HSE06 on r2SCAN geometries predicts that an H atom (neighbours In at 1.79 Å (which has 5 O), In at 1.80 Å (5 O); nearest O at 2.39 and 2.53 Å) at interstitial H (charge -1; as H on metal; nearest metals In at 1.8 Å, In at 1.8 Å, Ga at 3.0 Å, Ga at 3.1 Å and In at 3.3 Å) in amorphous In-Ga oxide (In:Ga = 2:1) (remark: such values missed their lab check, which had only other elements; a learned potential made the glass; usually not the lowest form at this charge) has a ²H quadrupolar coupling constant (C_Q) of 0.090 MHz and a quadrupolar asymmetry parameter η_Q of 0.15.